Simulation summary

| Formula | Space group | Case | Functional | Remark | Result |
|---|---|---|---|---|---|
| free pair of neutral gallium and xenon atoms | - | putative electronic ground state | scalar-relativistic r2SCAN | - | highest occupied molecular orbital energy at a separation of 1.3 Å -2.63 eV; highest occupied molecular orbital energy at a separation of 1.4 Å -2.67 eV; highest occupied molecular orbital energy at a separation of 1.5 Å -2.69 eV; highest occupied molecular orbital energy at a separation of 1.6 Å -2.70 eV; highest occupied molecular orbital energy at a separation of 1.8 Å -2.71 eV; highest occupied molecular orbital energy at a separation of 2 Å -2.72 eV |
| H-covered Co(0001) (1 ML, fcc sites) | - | reaction BuSH → SH* + C4H9* (BuSH = butanethiol), 0.84 nm² periodic slab model | RPBE//r2SCAN+rVV10 | r2SCAN+rVV10 missed its lab check on barriers | surface reaction barrier starting from the adsorbed state 2.29 eV; apparent barrier (transition state vs. separated reactants) 2.60 eV |
| elementary step HCHO* → CH2* + O* at the Al/Co-terminated (110) surface of CoAl | - | - | harmonic transition-state theory on RPBE//rev-vdW-DF2 | - | log10 k_fwd (s⁻¹) at 200 °C 6.8; log10 k_fwd (s⁻¹) at 300 °C 7.9; log10 k_fwd (s⁻¹) at 400 °C 8.7; log10 of the reverse reaction rate per site in s⁻¹ at unit coverages and 300 °C 1.9; log₁₀ of the surface reaction probability per collision from the gas phase at 300 °C -2.1 |
| 6-atom Al cluster on θ-TaN(0001) terminated by one monolayer of NH in the next N positions | - | most stable flat-lying geometry | DFT-PBEsol | a lower flat form between the capping groups may have been missed; the flat form may be barely stable, or a saddle; an idealized termination | min. d(Al–Al), intracluster 2.57 Å; distance to the nearest surface H atom 2.54 Å; net Bader charge of the cluster 0.07 e; Hirshfeld-partitioned net spin moment on the supported cluster 0.0 Bohr magnetons; binding energy of the cluster to the surface, relative to the free cluster in the same frozen geometry (positive if bound) 0.96 eV |
| GaMe3 adsorbed on fluorinated rutile SnO2(110), with 4.7 terminal F and 4.7 bridging F per nm² | - | associative (non-dissociative) adsorption at 0.78 nm⁻² | r2SCAN+rVV10 | partly dissociated, with a bond stretched by over 18%; the gap nearly closes, so it's sensitive to the cell and method; at best metastable, as a reacted form is lower in r2SCAN+rVV10 | shortest bond from adsorbate Ga to surface F 1.95 Å; largest change in Ga–C bond distance upon adsorption 0.387 Å |
| CoPtO2 | R-3m | r2SCAN structure | LAK + Boltzmann transport with a constant relaxation time | the same calculation in r2SCAN missed its lab check on Hall coefficients for a constant mean free path; the mean Hall coefficient's sign depends on the scattering that is assumed; may not be converged; so anisotropic that a polycrystal's value can lie far from the mean; numerically unsure, as it hardly conducts in one direction | ordinary low-field Hall coefficient RH for B ∥ a at 295 K (negative for electrons) -2.70 ×10⁻¹⁰ m³/C; low-field ordinary Hall coefficient RH at 295 K for B ∥ c -3.25 ×10⁻¹⁰ m³/C; directional mean of the ordinary Hall coefficient for ωcτ ≪ 1 at 295 K (RH < 0 for electrons) -2.88 ×10⁻¹⁰ m³/C |
| Ru | P63/mmc | unsupported (0001) film with a thickness of 0.64 nm, made, 3 atomic layers thick, top surface covered by an ordered oxygen overlayer at 7.9 atoms nm⁻², T = 300 K, current ∥ [11-20] | PBEsol on rescaled r2SCAN geometries | not checked against measurements | ballistic conductance normalised to width 10.2 G₀/nm; area-normalized ballistic conductance 1.25 ×10¹⁵ S/m²; conductance per unit cross section relative to bulk in the ballistic limit 0.849; conductivity ratio σ/σ_bulk assuming equal, constant relaxation times 0.502; G_bal/G_bal,clean along the same crystal direction 0.753 |
| α-quartz SiO2 | - | oxygen–arsenic complex (O_i–As_Si), defect charge of -1 | DFT (r2SCAN) | - | Bader charge of one O atom 0.9 Å from the defect center -1.37 e; Bader charge of one O atom 1.8 Å from the defect center -1.27 e; average partial charge from Bader analysis of 2 oxygen atoms 2.0 Å away from the defect center -1.39 e; Bader charge of one Si atom 2.1 Å from the defect center 3.22 e; Bader charge of one O atom 2.7 Å from the defect center -1.41 e; Bader charge of one Si atom 2.8 Å from the defect center 3.23 e |
| CaTiO3 in the perovskite structure with 3 Y and 3 Al substituting for Ca and Ti, respectively, per 8 f.u. | - | single quasirandom supercell, lattice fixed at its zero-stress parameters, P1 symmetry, a ≤ b ≤ c in pseudocubic notation, single-domain state at 0 K | DFT (LDA) | the same calculation in r2SCAN+rVV10 missed its lab check; the perovskite cell's tilts and polarity may come from its cation order; the cell is polar, so this may be a frozen ferroelectric's response; r2SCAN+rVV10 overestimates undoped CaTiO3's permittivity | mean static dielectric constant ε0 45.7; static relative permittivity along the a axis 47.3; static permittivity in the b direction 54.9; static relative permittivity along the c axis 35.0 |
| ZnInGaO4 | R3m | selenium-on-oxygen substitution, ordered structure, O site coordinated by 1 Ga and 3 Zn, neutral charge state, directionally averaged | PBEsol (partly with r2SCAN force constants) + T-matrix and Boltzmann transport | the same calculation in r2SCAN missed its lab check; the real, disordered material conducts heat much less well | lattice heat conductivity for 1 × 10¹⁷ defects per cubic centimetre at 300 K 23.2 W m-1 K-1; lattice thermal conductivity κL (300 K, 1e18 defects/cm³) 23.1 W m-1 K-1; lattice thermal conductivity κl (300 K, 1e19 defects/cm³) 22.1 W m-1 K-1; lattice thermal conductivity (LTC) with 1 × 10^20 defects/cm^3 at T = 300 K 18.0 W m-1 K-1; κL at 300 K with 1 × 10²¹ defects/cm³ 11.0 W m-1 K-1 |
| CuAu-I ordered InGaAs2 | P-4m2 | gallium-on-arsenic antisite, q = 0, mostly random alloy modeled by alternating In/Ga (001) layers | DFT (r2SCAN) | such values missed their lab check, which had only other elements; one k-point can split like atoms by about 0.3 eV | initial-state Ga 2p core-level shift ΔEB with respect to the perfect crystal for the atom at 0.0 Å from the defect centre -0.62 eV; initial-state Ga 2p core-level shift (CLS) in binding energy vs. pristine bulk, mean over 2 atoms 2.4 Å from the defect centre -0.57 eV; initial-state In 3d core-level shift (CLS) in binding energy vs. pristine bulk, mean over 2 atoms 2.7 Å from the defect centre 0.20 eV; initial-state In 3d core-level shift (CLS) in binding energy vs. pristine bulk, mean over 2 atoms 4.5 Å from the defect centre -0.03 eV |
| free pair of neutral vanadium and bismuth atoms | - | lowest electronic state found, head-on collision, vs. center-of-mass energy | scalar-relativistic PBE0 | not checked against measurements; lacks spin-orbit coupling, which matters here | minimum interatomic separation R_min in a collision at 1 eV 2.039 Å; minimum interatomic separation R_min in a collision at 3 eV 1.926 Å; minimum interatomic separation R_min in a collision at 10 eV 1.716 Å; minimum interatomic separation R_min in a collision at 30 eV 1.468 Å; minimum interatomic separation R_min in a collision at 100 eV 1.173 Å; minimum interatomic separation R_min in a collision at 300 eV 0.901 Å |
| a-HfO2 slab with 6.7 surface OH per nm² | - | reaction Hf(NMe2)4 → HfC8H24N4(H)* (in which the surface's O-H bond parts, with what it took from the surface in brackets; Hf(NMe2)4 = tetrakis(dimethylamido)hafnium) at a full inhibitor layer of ethanethiol (bound by EtSH + OH* → C2H5S* + H2O; 3.3 per nm²), 1.19 nm² periodic slab, gas held at 10 Pa | transition-state theory on HSE06-D3(BJ)//r2SCAN+rVV10 | not checked against measurements; an unconfirmed saddle; one patch of a glass that a learned potential made; the product can fall back, so it assumes a further step that takes 1 s; with estimated vibrations | base-10 logarithm of the per-site net rate in s⁻¹ at 150 °C, assuming no competing reactions -5.7; base-10 logarithm of the per-site net rate in s⁻¹ at 250 °C, assuming no competing reactions -8.6; base-10 logarithm of the per-site net rate in s⁻¹ at 350 °C, assuming no competing reactions -10.5 |
| zinc-blende AlSb | - | sodium-on-aluminum substitution | hybrid DFT (HSE06) | - | minimum Na–Sb interatomic distance in charge state 0 2.96 Å; Na dopant offset from the lattice site at q = 0 1.06 Å; minimum Na–Sb interatomic distance in charge state -1 2.82 Å; Na dopant offset from the lattice site at q = -1 0.60 Å; minimum Na–Sb interatomic distance in charge state -2 2.79 Å; Na dopant offset from the lattice site at q = -2 0.19 Å |
| CH3CHCHCH2 adsorbed on Rh(111) | - | - | optB88-vdW//rev-vdW-DF2 | the same calculation in rev-vdW-DF2 missed its lab check | formation energy relative to CH4(g) and H2(g) 2.13 eV |
| Ni(111) with adsorbed OH and no other surface species or termination layer | - | associative (non-dissociative) adsorption at 1.20 nm⁻² | vdW-DF2 | the same calculation in r2SCAN+rVV10 missed its lab check | adsorption energy (negative if bound) -3.09 eV |